Computed values

At the PBEsol level, In$_{2}$RhLi (space group #225) shows a density of 8.497 g/cm³, a mean distance to the nearest neighbour of 2.783 Å, a lattice constant a of 6.426 Å and a mean distance from the Rh site to its 8 nearest neighbours of 2.783 Å.
According to PBEsol, CdMgS$_{2}$ (space group #156) (ε_[0001] = +3%, uniaxial) (remark: without LO-TO splitting) has a top optical phonon of 323 cm-1.